DFT results

At the r2SCAN+U level, Ce3HfO7 (space group Cmcm) shows a mean atomic volume of 15 Å3/atom.

According to r²SCAN, B4 Fe1 Ir2 Rh2 Y2 (space group #69) has a mean atomic volume of 13 Å3/atom.

At the r²SCAN level, Cu2 Pd5 Y3 (space group #127) shows a mean atomic volume of 18 Å3/atom.

According to r²SCAN, C3 Ti1 Zr2 (space group #164) has a mean atomic volume of 12 Å3/atom.